- clean Cu(111) surface, Br atom (bonded to B, and to Cu of the surface; one of 3 alike) of intact adsorbed BBr3, at a coverage of 1.14/nm²: RPBE ΔSCF on r2SCAN+rVV10 geometries (remark: not checked against measurements; at best metastable, as a reacted form is lower) Br 3d5/2 binding energy plus the adsorbate-free surface's work function minus the 3d5/2 binding energy of Br bonded to B in gaseous BBr$_3$ -2.61 eV
- OH-terminated α-cristobalite SiO$_2$(101) bearing 4.9 single Si–OH groups per square nanometer, Br atom (bonded to Hf; accepting an H bond from O; one of 4 alike) of intact adsorbed HfBr4, at a coverage of 0.61/nm²: r2SCAN ΔSCF on r2SCAN+rVV10 geometries (remark: not checked against measurements) Br 3d5/2 binding energy minus that of Br bonded to Hf in gaseous HfBr$_4$ -1.67 eV, Br 3d5/2 CLS in the initial-state approximation, relative to Br bonded to Hf in isolated HfBr$_4$ molecules -0.94 eV, core-hole screening part of the Br 3d5/2 CLS relative to Br bonded to Hf in an isolated HfBr$_4$ molecule -0.73 eV
- clean (110)-oriented NiAl surface, Br atom (in Br3Si; bonded to Si; one of 2 alike) of reacted SiBr4 (split into Br3Si (on Al and Ni) and Br (on Al and Ni)), at a coverage of 1.08/nm²: r2SCAN ΔSCF on r2SCAN+rVV10 geometries (remark: not checked against measurements; other products may be lower) Br 3d5/2 binding energy plus the adsorbate-free surface's work function minus the 3d5/2 binding energy of Br bonded to Si in gaseous SiBr$_4$ -2.46 eV, Br 3d5/2 XPS shift due to initial-state effects, relative to Si-bound Br in SiBr$_4$ vapor, after adding the work function of the surface without adsorbate -0.33 eV, screening term in ΔE$_B$(Br 3d5/2) relative to Si-bound Br in SiBr$_4$(g), with the adsorbate-free work function φ added to the Fermi-referenced E$_B$ -2.13 eV
- clean α-Al$_2$O$_3$(0001) slab, Br atom (in Br3Si; bonded to Si, and to Al of the surface; one of 3 alike) of reacted SiBr4 (split into Br3Si (on Al and O) and Br (on Al)), at a coverage of 0.73/nm²: HSE06 ΔSCF on r2SCAN+rVV10 geometries (remark: not checked against measurements; other products may be lower) Br 3d5/2 binding energy minus that of Br bonded to Si in gaseous SiBr$_4$ -1.39 eV
- clean monoclinic HfO$_2$($\bar{1}$11) slab, Br atom (bonded to Hf of the surface) of reacted HBr (split into Br (on Hf) and H (on O)), at a coverage of 0.76/nm²: PBEsol ΔSCF on r2SCAN+rVV10 geometries (remark: not checked against measurements; other products may be lower) Br 3d5/2 binding energy minus that of Br bonded to H in gaseous HBr -3.58 eV
- clean Ru(0001) surface, Br atom (bonded to 3 Ru of the surface) of adsorbed atomic Br, at a coverage of 0.99/nm²: RPBE ΔSCF on r2SCAN+rVV10 geometries (remark: not checked against measurements) Br 3d5/2 binding energy plus the adsorbate-free surface's work function minus the 3d5/2 binding energy of Br bonded to H in gaseous HBr -3.09 eV
- dimerized Si(100) (2×1) with a monolayer of H, one on each dimer atom, Br atom (in Br3Hf; bonded to Hf; one of 3 alike) of the adsorbed product of the step Si-H* + HfBr4 → Si-HfBr3* + HBr, at a coverage of 0.85/nm²: HSE06 ΔSCF on r2SCAN+rVV10 geometries (remark: not checked against measurements; the product may have lower forms) Br 3d5/2 binding energy minus that of Br bonded to Hf in gaseous HfBr$_4$ -1.51 eV
- clean (110)-oriented RuAl surface, Br atom (bonded to 2 Ru of the surface) of reacted TiBr4 (split into Br3Ti (on Al and Ru) and Br (on Ru)), at a coverage of 1.00/nm²: PBEsol ΔSCF on r2SCAN+rVV10 geometries (remark: not checked against measurements; other products may be lower) Br 3d5/2 binding energy plus the adsorbate-free surface's work function minus the 3d5/2 binding energy of Br bonded to Ti in gaseous TiBr$_4$ -2.22 eV
- bare InP(110), Br atom (bonded to In of the surface) of reacted HBr (split into Br (on In) and H (on P)), coverage 0.68 per nm²: HSE06 ΔSCF on r2SCAN+rVV10 geometries (remark: not checked against measurements; other products may be lower) Br 3d5/2 binding energy minus that of Br bonded to H in gaseous HBr -4.54 eV